DFT results

r2SCAN predicts that La₂BiO₅ [C2] has a hole mass (at 18° from [10−1]) of 3.5 m_e, a hole mass (at 18° from [101]) of 4.3 m_e and a hole mass (along b) of 12 m_e.